Simulation summary

ωB97X-D3(BJ) run on gaseous Zn(NCO)2⁺, doublet, cation of: bis(isocyanato)zinc finished: shortest central atom–ligand distance d(Zn–N) = 1.751 angstrom, longest Zn(center)–N(ligand) distance = 1.871 angstrom, N–Zn–N angle = 176 °
PBE0-D3(BJ) run on gaseous [Zn(NEt2)2]2 finished: shortest Zn–N bond distance between the central atom and a ligand = 1.834 angstrom, d_max(Zn-N), center to ligand = 2.057 angstrom, IAO atomic charge at the Zn center = 1.37 e, QTAIM charge on the central Zn = 1.10 e, M···M distance (M = central atom) = 2.781 angstrom